Calculated properties

Within MACE-MPA-0 (machine-learned potential), Cu2TlAlSe4 in Aem2, orthorhombic is found to have an energy of formation of -0.41 eV/atom.
Within PBEsol, Eu4Sb2O in I4/mmm, tetragonal (biaxially strained by +0.8% in the (001) plane) is found to have a volume of 27.0 Å³/atom.